Computed values

With HSE06 on r2SCAN geometries, we obtain for a Zn atom (neighbours O at 1.90, 1.94, 1.97 and 2.01 Å; nearest metal Ga at 2.67 Å; 2.49 Å from the defect) at interstitial H (charge +1; as a hydroxyl; nearest metals Zn at 2.3 Å, Zn at 2.5 Å, In at 2.7 Å, Ga at 2.9 Å and Ga at 3.0 Å) in amorphous In-Ga-Zn-O (In:Ga:Zn = 2:2:1) (remark: such values missed their lab check; a learned potential made the glass; includes a lasting rearrangement of the glass) a nuclear quadrupole coupling constant C_Q of ⁶⁷Zn of -23.8 MHz and a quadrupolar asymmetry parameter ηQ of 0.38.
Calculations on Al diffusing by the vacancy mechanism in tantalum nitride (Ta₂N) [P3̄1m, no. 162] (on the Ta sublattice, in a pair with one Ta vacancy) with RPBE on r2SCAN geometries (remark: not checked against measurements) yield a solute–vacancy binding enthalpy at 0 K (positive when the pair is bound) of 0.09 eV.
Calculations on a pair of neutral Al and Ca atoms in vacuum (lowest state found, E(AB) − E(A) − E(B)) with scalar-relativistic r2SCAN (remark: not checked against measurements) yield a pair interaction energy at an interatomic distance of 0.45 Å of 854.4 eV, a pair interaction energy at an interatomic distance of 0.5 Å of 631.4 eV, a pair interaction energy at an interatomic distance of 0.6 Å of 371.4 eV, a pair interaction energy at an interatomic distance of 0.7 Å of 238.5 eV, a pair interaction energy at an interatomic distance of 0.8 Å of 163.9 eV and a pair interaction energy at an interatomic distance of 0.9 Å of 114.9 eV.
With r2SCAN-D4//ωB97X-D3(BJ), we obtain for gaseous SiCl2I (name: dichloroiodosilyl radical) (remark: not checked against measurements) an IE_v of 8.69 eV, a vertical first electron affinity of 1.86 eV, an electron affinity E(optimized neutral) − E(optimized anion) of 2.85 eV and a vertical detachment energy of the anion of 3.48 eV.
With HSE06 ΔSCF on r2SCAN+rVV10 geometries, we obtain for an O atom (in Cl3H2HfO3Sn; bonded to H, Sn and Hf) of the adsorbed product of the step Sn-O-H* + HfCl4 → Sn-O-HfCl3* + HCl (earlier: SnCl4 binds at O-H and loses Cl as HCl, then H2O replaces the grafted group's Cl with OH, releasing HCl (three times)) on (101) surface of α-cristobalite SiO₂ with a single-silanol density of 4.9 nm⁻² (0.61 nm⁻² coverage) (remark: not checked against measurements; the product may have lower forms) a ΔEB(O 1s) relative to O bound to 2 H in H₂O(g) of -1.36 eV.
Calculations on Cu impurity at the coincidence interface of (110)-oriented Mo and (0001)-oriented Ru (substituting on the most open Mo site, one solute atom per 1.05 nm², matched at 15:16 surface cells, rotated by 24.7°, Ru strained by 3% and 0.9%) with r²SCAN (remark: not checked against measurements; an idealized interface, with no sites tried inside the Ru) yield an E_seg vs. substitutional solute in bulk Mo (E_seg < 0: segregation favored) of -0.52 eV.
With HSE06, we obtain for O on P's site in zinc-blende GaP [F-43m] (in its lowest form at each charge) (remark: not checked against measurements) a change in charged-state formation energy at EF = VBM, q = -1, hydrostatic ΔV/V = -1.5% of -135 meV, a change in charged-state formation energy at EF = VBM, q = -1, hydrostatic ΔV/V = +1.5% of 123 meV, a strain-induced change in formation energy of the defect in charge state -1 with the Fermi level at the valence band maximum, most favourable orientation, (001) biaxial strain of -2% of -561 meV, a strain-induced change in formation energy of the defect in charge state -1 with the Fermi level at the valence band maximum, most favourable orientation, (001) biaxial strain of +2% of -74 meV, a strain-induced shift in formation energy for the lowest-energy defect orientation, uniaxial stress along [110], -1% strain, q = -1, EF = E_VBM of -180 meV and a strain-induced shift in formation energy for the lowest-energy defect orientation, uniaxial stress along [110], +1% strain, q = -1, EF = E_VBM of -63 meV.
Calculations on a complex of a H interstitial and C incorporated on the O sublattice in monoclinic Ga₂O₃ (charge +3, at a 3-fold site of O, C1 but nearly Cs symmetry) with r²SCAN yield a length of the defect's C-H bond of 1.090 Å and a total spin magnetic moment of 0 Bohr magnetons.
Calculations on one S-for-Si substitution 4.2 Å deep in TaSi₂(101̄2) with Si termination with r2SCAN+rVV10 on rescaled rev-vdW-DF2 geometries (remark: the same calculation in rev-vdW-DF2 missed its lab check on pure metals) yield a S-for-Si substitutional energy with μ(S) = E(H₂S, gas) − E(H₂, gas) and μ(Si) = E(solid Si) per atom of 0.77 eV.
Calculations on an O atom (bonded to 1 In, 1 Ga and 1 Zn; 1.62 Å from the defect) at interstitial H (charge +1; as a hydroxyl; nearest metals Zn at 2.5 Å, In at 2.6 Å, In at 2.6 Å, In at 2.7 Å and Ga at 2.9 Å) in low-density amorphous structure of InGaZnO₄ at 5.53 grams per cubic centimetre with LAK on r2SCAN geometries (remark: such values missed their lab check; a learned potential made the glass) yield a ¹⁷O QCC (C_Q) of 4.42 MHz.
Calculations on the aqueous equilibrium [Al(H2O)6]³⁺ + C2H4NO2⁻ ⇌ [Al(C2H4NO2)(H2O)4]²⁺ + 2 H2O (ligand, in any protonation state: acetohydroxamate) with PBE0-D3(BJ)/SMD//B3LYP-D4 with no outer waters (remark: the same calculation in ωB97M-V/SMD missed its lab check; the method's mean absolute error on like measurements is 8.8 log units) yield a log10 of the complex formation constant at 25 °C of 25.7.
Calculations on zinc blende GaN doped with 45.8% Sc on the cation sites (relaxed lattice parameters and positions (zero stress), one Ga₂₆Sc₂₂N₄₈ SQS, no configurational averaging) with PBEsol yield a unit-cell edge length a of 4.658 Å.